Calculated properties

compound  case  theory  remark  result
amorphous HfO2 with 6.7 OH/nm²  reaction O-H* + Hf(OtBu)4 → O-Hf(OtBu)3* + tBuOH (Hf(OtBu)4 = tetrakis(tert-butoxo)hafnium) at a full inhibitor layer of acetic acid (bound by AcOH + OH* → C2H3O2* + H2O; 6.7 per nm²), less one molecule per cell,, 1.19 nm² supercell  r2SCAN+rVV10  a surface atom is drawn up, over an unknown barrier; an unconfirmed saddle; one patch of a glass that a learned potential made  Bader charge on the reacting H atom in the transition state 0.58 e; Bader charge on the reacting Hf atom in the transition state 2.64 e
zinc blende InP  Ga_P, total magnetic moment 3 μB for q = +1 and 2 μB for q = 0  r²SCAN  the same atoms are lower as another defect; the spin is unsure; such values missed their lab check  emission FWHM at 0 K for electron capture in charge state +1 0.16 eV
diamond cubic Si  Rh_Si, charge 0, spin 1/2, about C3v symmetry, nucleus: Si with 4 Si at 2.35 to 2.36 Å, 5.88 Å from the atom with the most spin, mean of 3 alike  HSE06  sensitive to the k-mesh  Voronoi spin population of the atom 0.010 electrons; PAW-sphere s spin population of the atom 0.001 electrons; site-projected net spin of p character (PAW sphere) 0.004 electrons
a-Si3N4 surface bearing 4.3 NH2 groups and 4.3 NH groups per nm²  reaction N-H* + Mo(NtBu)2(NMe2)2 → N-Mo(NtBu)2(NMe2)* + HNMe2 (Mo(NtBu)2(NMe2)2 = bis(tert-butylimido)bis(dimethylamido)molybdenum), 2.33 nm² supercell  HSE06-D3(BJ)//r2SCAN+rVV10  not checked against measurements; its edge-sharing tetrahedra may be unusually reactive; one patch of a glass that a learned potential made; the slab has a lower form  net reaction energy with reactants and products at infinite separation -1.00 eV
the reaction CHNH* → CH* + NH* on Al-terminated Al3Ti(110)  -  rev-vdW-DF2  this method missed its lab check  activation barrier relative to the adsorbed reactant 0.53 eV
free-standing Hf0.5Zr0.5O2 slab (parent phase: polar orthorhombic Pca21, orientation: (011), cation layers: 4)  [001] polar axis, Hf and Zr on alternating atomic planes, coverage per 37 Å² of 1 OH⁻ (positive face) and 1 H⁺ (negative face)  HSE06 on r2SCAN+rVV10 geometries  not checked against measurements; sensitive to the arrangement of H  difference in vacuum energy level, positively poled face minus negatively poled face 1.27 eV; ionisation potential shift relative to the clean slab (measured from the bulk valence band maximum, averaged over the two faces) 0.24 eV
aqueous conversion of [SiO2F(OH)]²⁻ (tetrahedral, singlet) to [SiF(OH)5]²⁻ (octahedral, singlet)  reaction balanced with liquid water  LC-ωPBE-D3(BJ)/SMD//B3LYP-D4 with no outer waters  not checked against measurements  standard Gibbs free energy change at 25 °C 31.6 kJ/mol
formation of cyclo[CCCH2CH2CCHCHCH2]* and H* from cyclo[CCCH2CH2CHCHCHCH2]* on the Rh(211) facet  -  r2SCAN+rVV10//rev-vdW-DF2  not checked against measurements; the slab's lower magnetic state isn't used  reaction energy for separately adsorbed reactants and products 0.26 eV
the gas-phase dissociative electron attachment e⁻ + YMe2(OH) → YMe2⁻ + OH  -  PBE0-D3(BJ)//ωB97X-D3(BJ)  not checked against measurements  thermochemical threshold at 0 K 4.41 eV
the gas-phase dissociative electron attachment e⁻ + WEtCl5 → WEtCl4 + Cl⁻  -  PBE0-D3(BJ)//ωB97X-D3(BJ)  not checked against measurements  thermochemical threshold at 0 K -1.54 eV
gaseous GeH3(NCO)⁺  doublet, cation of: (isocyanato)germane  ωB97X-D3(BJ)  -  ZPVE 0.950 eV; harmonic frequency of the softest vibrational mode 62 cm^-1; highest harmonic frequency 2300 cm^-1
Nb at the Σ13 (510)[001] symmetric tilt grain boundary in bcc Mo  substituting for Mo 3.5 Å from the boundary plane, one solute atom per 0.76 nm²  r²SCAN  this method missed its lab check  dopant or impurity segregation energy, bulk Mo substitutional site as zero (negative if trapped) -0.02 eV